First-principles data

Task: estimate the r2SCAN+rVV10 shifted to the HSE06 gap result for Rb2TeI6 in Fm-3m.
Answer: refractive index at long wavelengths 2.53, electronic permittivity 6.40, refractive index at 589 nm 3.63, onset of direct absorption at 1 per μm 2.10 eV, calculated onset above band gap 0.39 eV and onset of direct absorption at 10 per μm 2.16 eV

Task: estimate the r2SCAN shifted to the HSE06 gap result for Cl1 F2 Na1 Sn1 in P21/m, no. 11.
Answer: refractive index at long wavelengths 1.80, electronic permittivity 3.22, refractive index at 589 nm 1.85, birefringence at long wavelengths 0.116, birefringence at 589 nm 0.133 and Abbe number 22

Q: What does r2SCAN+rVV10 shifted to the HSE06 gap give for Br3 I4 Se1 Ta3 in P3m1, no. 156?
A: The refractive index at long wavelengths is 2.73, the electronic permittivity is 7.47, the refractive index at 589 nm is 2.82, the birefringence at long wavelengths is 0.390, the birefringence at 589 nm is 0.165 and the onset of direct absorption at 1 per μm is 1.50 eV.

Task: estimate the r2SCAN shifted to the HSE06 gap result for K2 O8 Rb1 V2 Yb1 in P-3m1, no. 164.
Answer: refractive index at long wavelengths 1.71, electronic permittivity 2.94, refractive index at 589 nm 1.73, birefringence at long wavelengths 0.044, birefringence at 589 nm 0.045 and Abbe number 54